Calculated properties

Crystal	Space group	Case	Method	Volume [Å³ per atom]
orthorhombic InNi2ZrCd	Cmmm, No. 65	-1% uniaxial deformation along [001]	PBEsol	16.6